crystal, case, functional, remark, result
"SiCl2CH3(ads) on TiSi(210) (Si-term., b < c < a)", -, rev-vdW-DF2, -, sum of net atomic Bader charges over the adsorbate -0.68 e; ΔΦ upon adsorption (1 adsorbate per 0.97 nm²) -0.03 eV; top harmonic vibrational frequency of the adsorbed species 3034 cm⁻¹
adsorbed C atom on Al3Sc(111) with mixed Al–Sc termination, -, rev-vdW-DF2, an adsorbed atom has sunk below the surface, sum of net atomic Bader charges over the adsorbate -3.00 e; ΔΦ upon adsorption (1 adsorbate per 1.16 nm²) -0.04 eV; top harmonic vibrational frequency of the adsorbed species 581 cm⁻¹
Ti(NH2)I2 adsorbed on N/Ti-terminated TiN(100), -, rev-vdW-DF2, -, sum of net atomic Bader charges over the adsorbate -0.21 e; ΔΦ upon adsorption (1 adsorbate per 1.07 nm²) 0.56 eV; top harmonic vibrational frequency of the adsorbed species 3430 cm⁻¹
H2S/a-SiO2 (4.1 F nm⁻²), "coverage 0.69 per nm², intact", r²SCAN+rVV10, "one small patch, and a learned potential made the glass; the surface is metastable, as it has a lower form", "adsorbate charge state from Bader charge analysis (net charge, electron gain negative) 0.02 e; adsorption-induced vacuum level shift -0.12 eV"
SiCl2N(CH3)2 adsorbed on the (110) facet of Mo3Si with Si as the terminating layer, -, rev-vdW-DF2, -, sum of net atomic Bader charges over the adsorbate -0.58 e; ΔΦ upon adsorption (1 adsorbate per 1.35 nm²) -0.22 eV; top harmonic vibrational frequency of the adsorbed species 3027 cm⁻¹
(CH3)3CNH adsorbed on N-terminated ε-TaN(10-11), -, rev-vdW-DF2, -, sum of net atomic Bader charges over the adsorbate -0.53 e; ΔΦ upon adsorption (1 adsorbate per 1.12 nm²) -0.49 eV; top harmonic vibrational frequency of the adsorbed species 3312 cm⁻¹
CHCHCH adsorbed on Si-terminated tetragonal MoSi2(112), -, rev-vdW-DF2, -, sum of net atomic Bader charges over the adsorbate -1.58 e; ΔΦ upon adsorption (1 adsorbate per 1.24 nm²) -0.17 eV; top harmonic vibrational frequency of the adsorbed species 3043 cm⁻¹
Zr(NMe2)4 adsorbed on bare β-Ga2O3(010), "coverage 0.73 per nm², intact", r²SCAN+rVV10, "partly dissociated, with a bond stretched by over 18%; the surface is metastable, as it has a lower form; a bond of the surface opens", "adsorbate charge state from Bader charge analysis (net charge, electron gain negative) 0.39 e; adsorption-induced vacuum level shift -1.50 eV"
MoO2Cl2 on the fully Si–H terminated 4H-SiC(0001) surface, "coverage 1.02 per nm², intact", r²SCAN+rVV10, -, "adsorbate charge state from Bader charge analysis (net charge, electron gain negative) -0.02 e; adsorption-induced vacuum level shift 0.19 eV"
"NH adsorbed on Ir(111), with a quarter layer of O in fcc hollows (2×2)", "coverage 0.98 per nm², intact", r²SCAN+rVV10, -, "adsorbate charge state from Bader charge analysis (net charge, electron gain negative) -0.52 e; adsorption-induced work function change -0.38 eV; magnitude of the net Hirshfeld spin moment on the adsorbate 0.00 Bohr magnetons"
CHCHCH adsorbed on Si-terminated NiSi2(111), -, rev-vdW-DF2, -, sum of net atomic Bader charges over the adsorbate -1.48 e; ΔΦ upon adsorption (1 adsorbate per 1.15 nm²) -0.26 eV; top harmonic vibrational frequency of the adsorbed species 3060 cm⁻¹
SiCl2OH adsorbed on Si-terminated tetragonal WSi2(112), -, rev-vdW-DF2, "some starts fell apart, so it may be short-lived", sum of net atomic Bader charges over the adsorbate -0.57 e; ΔΦ upon adsorption (1 adsorbate per 1.24 nm²) -0.18 eV; top harmonic vibrational frequency of the adsorbed species 3583 cm⁻¹
Mo(cyclo[CCHCHCHCH])(CO)2(NO) adsorbed on Mo(321), -, rev-vdW-DF2, -, sum of net atomic Bader charges over the adsorbate -3.59 e; ΔΦ upon adsorption (1 adsorbate per 1.67 nm²) 0.08 eV; top harmonic vibrational frequency of the adsorbed species 3108 cm⁻¹
imidazole adsorbed on bare Cu2O(111), "coverage 0.81 per nm², intact", r²SCAN+rVV10, -, "adsorbate charge state from Bader charge analysis (net charge, electron gain negative) 0.13 e; adsorption-induced vacuum level shift -1.57 eV"
SiH3 on β-Si3N4(0001) with surface coverages of 6.0 NH2/nm² and 6.0 NH/nm², "coverage 0.67 per nm², intact", r²SCAN+rVV10, -, "adsorbate charge state from Bader charge analysis (net charge, electron gain negative) -0.02 e; adsorption-induced vacuum level shift 0.22 eV; magnitude of the net Hirshfeld spin moment on the adsorbate 0.93 Bohr magnetons"
"MgCp2 adsorbed on bare Si0.5Ge0.5(100), with buckled dimers (p(2×2))", "coverage 0.82 per nm², intact", r²SCAN+rVV10, "partly dissociated, with a bond stretched by over 18%; one random arrangement of the alloy", "adsorbate charge state from Bader charge analysis (net charge, electron gain negative) 0.16 e; adsorption-induced vacuum level shift -1.23 eV"
EtNH2 adsorbed on amorphous HfO2 with 6.7 OH per nm², "coverage 0.84 per nm², intact", r²SCAN+rVV10, "one small patch, and a learned potential made the glass", "adsorbate charge state from Bader charge analysis (net charge, electron gain negative) 0.05 e; adsorption-induced vacuum level shift -0.36 eV"
TiCl4 adsorbed on bare GaN(10-10), "coverage 1.01 per nm², intact", r²SCAN+rVV10, "partly dissociated, with a bond stretched by over 18%", "adsorbate charge state from Bader charge analysis (net charge, electron gain negative) -0.44 e; adsorption-induced vacuum level shift 0.52 eV"
SiHOC(CH3)(CHC(CH3)(O)) surface species on Ru(10-15), -, rev-vdW-DF2, "a bond is so stretched that an adsorbate may be little more than its pieces; some starts fell apart, so it may be short-lived", sum of net atomic Bader charges over the adsorbate -0.44 e; ΔΦ upon adsorption (1 adsorbate per 1.35 nm²) -0.26 eV; top harmonic vibrational frequency of the adsorbed species 3030 cm⁻¹
H2S/a-Al2O3 (7.2 F nm⁻²), "coverage 0.90 per nm², intact", r²SCAN+rVV10, "one small patch, and a learned potential made the glass; the surface is metastable, as it has a lower form; a bond of the surface opens", "adsorbate charge state from Bader charge analysis (net charge, electron gain negative) 0.06 e; adsorption-induced vacuum level shift -0.43 eV"
adsorbed SiH2F on Si–Ti-terminated C54-TiSi2(131) (lattice constants ordered a < b < c), -, rev-vdW-DF2, -, sum of net atomic Bader charges over the adsorbate -0.45 e; ΔΦ upon adsorption (1 adsorbate per 1.11 nm²) 0.52 eV; top harmonic vibrational frequency of the adsorbed species 1386 cm⁻¹
CH2NH2_ads on copper (111), -, rev-vdW-DF2, -, sum of net atomic Bader charges over the adsorbate -0.13 e; ΔΦ upon adsorption (1 adsorbate per 0.9 nm²) -0.93 eV; top harmonic vibrational frequency of the adsorbed species 3445 cm⁻¹
"SiCH2CHCH2/RhSi(011) (MnP-type, Si-terminated, axes b < a < c)", -, rev-vdW-DF2, -, sum of net atomic Bader charges over the adsorbate -0.01 e; ΔΦ upon adsorption (1 adsorbate per 1.58 nm²) -0.47 eV; top harmonic vibrational frequency of the adsorbed species 3083 cm⁻¹
"aniline adsorbed on hydroxylated anatase TiO2(001), with 4.7 terminal OH per nm²", "coverage 0.78 per nm², intact", r²SCAN+rVV10, the real surface's reconstruction is left out, "adsorbate charge state from Bader charge analysis (net charge, electron gain negative) 0.16 e; adsorption-induced vacuum level shift -0.54 eV"